DFT results

zinc-blende GaAs (F-43m), C on As's site next to Ga on As's site, charge 0, spin 1/2, about Cs symmetry, nucleus: As with 4 Ga at 2.46 to 2.48 Å, 3.79 Å from the atom with the most spin, mean of 2 alike / r²SCAN on HSE06 geometries (remark: probably depends on the cell's size; the isotropic part lacks core polarization; in a test radical the isotropic part was over 25% off the all-electron value) / A_iso(⁷⁵As) 26.0 MHz / b(⁷⁵As) (anisotropic hf term, A∥ = a + 2b) 10.8 MHz